Simulation summary

| Compound | Case | Theory | Remark | XPS chemical shift ΔEb of the O 1s level relative to its mean in the defect-free film [eV] |
|---|---|---|---|---|
| InGaZnO₄ in the amorphous state | O atom (neighbours Ga at 1.88 Å (which has 5 O), Zn at 2.08 Å (4 O), In at 2.12 Å (5 O), Zn at 2.44 Å (5 O)), defect-free, quenched sample 7 | r2SCAN ΔSCF | not checked against measurements; a learned potential made the glass | -0.37 |